With LDA, we obtain for Cu3 Pd2 Y2(100) (C2/m, no. 12) (d_slab = 4.4 Å) a calculated band-gap energy of 0.00 eV.
Calculations on the point defect S(Ge) in cubic magnesium germanide (25% S doping) with r²SCAN yield a lattice parameter along the a axis of 6.377 angstrom, a mean dopant-site bond length (CN = 8) of 2.808 angstrom and a relative variation of the volume per atom of 0.503 %.
Calculations on the point defect As(S) in Cu3 S4 Sb1 (P-43m, no. 215) (25% As doping) with WC yield a DOS within ~0.4 eV of E_F of 0.432 states/eV per atom.
Calculations on a nanosheet of boron monoselenide with TM yield an E_vac − E_VBM of 5.75 eV.
Calculations on In2 Ir1(110) (Fm-3m, no. 225) (d_slab = 8.9 Å) with r²SCAN yield a surface formation energy of 1.08 J/m².
With GGA-PBEsol, we obtain for the neutral point defect V(O) (site 1 of 3) in Hf1 O8 Sn3 (Immm, no. 71) (24-atom supercell) a calculated largest eigenvalue gap in the neighborhood of the Fermi level of 0.433 eV and a calculated E_LUMO − E_HOMO of 0.433 eV.
With LDA, we obtain for Cr1 V3 (Immm, no. 71) a DOS within ~0.2 eV of E_F of 1.242 states/eV per atom and an avg. Fermi velocity v_F of 3.249 10⁵ m/s.
With GGA-PBEsol, we obtain for Bi2 Ra2 Zn1 (Ibam, no. 72) (remark: without LO-TO splitting) a highest-frequency Γ mode without LO–TO splitting of 149 cm⁻¹.